Simulation summary

Calculations on KBaYBr6 (P-31c) with r²SCAN+rVV10 shifted to the HSE06 gap yield a refractive index extrapolated to infinite wavelength of 1.73, an electronic contribution to the dielectric constant of 2.98, an index of refraction n for 589 nm light of 1.76, a long-wavelength birefringence of 0.025, an optical birefringence at 589 nm of 0.026 and an Abbe number of 32.
With r²SCAN+rVV10, we obtain for CuInZrTeSe2 (Cmcm) a g(EF) of 0.026 per eV per atom.
Calculations on Ti2Ni4GaAl (P-3m1) with r²SCAN yield an E_form of -0.54 eV atom⁻¹.
Calculations on Ca3Pt2Zn2As4 (P-3m1) with r²SCAN yield a nearest-neighbour bond length d(Pt–As) of 2.42 Å, a nearest-neighbour bond length d(Zn–As) of 2.53 Å, a nearest-neighbour bond length d(Ca–As) of 3.03 Å and a nearest-neighbour bond length d(Ca–Pt) of 3.19 Å.
Calculations on La₂Pd₃AgSn₄ (P4̄m2) with r²SCAN yield a color coordinate L* of 76, an a* (CIELAB colour) of 0.00, a CIELAB b* of 14 and a CIELAB chroma C* of 14.
Calculations on Fe₂Si (Pnma) with r²SCAN yield a Bader volume averaged over Fe sites of 10.8 Å³ and a Bader volume averaged over Si sites of 12.7 Å³.
Calculations on Mg₂Pd₃ (P4/mmm) with r²SCAN yield a ρλ figure of merit along the worst transport axis of 19.0 ×10⁻¹⁶ Ω m².
With r²SCAN+U, we obtain for MgCo₅(P₂O₇)₄ (P1) a nearest-neighbour bond length d(P–O) of 1.46 Å, a nearest-neighbour bond length d(Co–O) of 1.81 Å and a nearest-neighbour bond length d(Mg–O) of 1.96 Å.